Simulation summary

Within r²SCAN, a Zn atom (bonded to 4 O; 3.23 Å from the defect) at interstitial H (charge +1; as a hydroxyl; nearest metals Zn at 2.5 Å, Zn at 2.5 Å, Zn at 2.6 Å, Zn at 2.8 Å and Zn at 2.9 Å) in amorphous Ga-Zn oxide (Ga:Zn = 1:5) (remark: not checked against measurements; a learned potential made the glass; includes a lasting rearrangement of the glass; without the cell's charged background, about 0.2 eV higher per unit of positive charge; with the core hole its sign may differ) is found to have an initial-state Zn 1s binding-energy shift (relative to its element's mean in the defect-free film) of 0.01 eV and an initial-state Zn 1s binding-energy shift (relative to the same atom without the defect) of -0.06 eV.
Within r²SCAN, a Zn atom (bonded to 4 O; 3.20 Å from the defect) at an O vacancy (charge 0; the missing O was bonded to 4 Zn; nearest metals Zn at 1.7 Å, Zn at 1.7 Å, Zn at 1.8 Å, Zn at 2.4 Å and Zn at 3.2 Å) in In-Zn-O in the amorphous phase (In:Zn at. ratio 1:5) (remark: not checked against measurements; a learned potential made the glass; with the core hole its sign may differ) is found to have an initial-state Zn 1s binding-energy shift (relative to its element's mean in the defect-free film) of 0.10 eV and an initial-state Zn 1s binding-energy shift (relative to the same atom without the defect) of 0.05 eV.
Within r²SCAN, a Zn atom (bonded to 3 O; 3.23 Å from the defect) at interstitial H (charge -1; as a hydroxyl; nearest metals Ga at 2.4 Å, Ga at 2.7 Å, Ga at 2.7 Å, Zn at 2.7 Å and Zn at 2.7 Å) in amorphous oxide with a metal composition of In:Ga:Zn = 1:3:2 (remark: not checked against measurements; a learned potential made the glass; metals trap two of the electrons, and in HSE06 such forms are almost never as stable as charge +1; includes a lasting rearrangement of the glass; without the cell's charged background, about 0.2 eV higher per unit of positive charge; with the core hole its sign may differ) is found to have an initial-state Zn 1s binding-energy shift (relative to its element's mean in the defect-free film) of 0.99 eV and an initial-state Zn 1s binding-energy shift (relative to the same atom without the defect) of 0.23 eV.
Within r²SCAN, a Zn atom (bonded to 4 O; 3.85 Å from the defect) at an O vacancy with one H 3.5 Å away (charge -1; as H on metal; the missing O was bonded to 1 In, 1 Ga and 1 Zn; the metals nearest to the vacant site are Zn at 1.7 Å, In at 1.9 Å, In at 2.4 Å, Zn at 3.3 Å and In at 3.4 Å) in amorphous In-Ga-Zn oxide (In:Ga:Zn = 2:1:2) (remark: not checked against measurements; a learned potential made the glass; it may ionize in a larger cell; metals trap two of the electrons, and in HSE06 such forms are almost never as stable as charge +1; without the cell's charged background, about 0.2 eV higher per unit of positive charge; with the core hole its sign may differ) is found to have an initial-state Zn 1s binding-energy shift (relative to its element's mean in the defect-free film) of 0.09 eV and an initial-state Zn 1s binding-energy shift (relative to the same atom without the defect) of -0.12 eV.